C20H16N14Ni (P-1)
functional: r²SCAN+rVV10
electron band mass: 12.00 m_0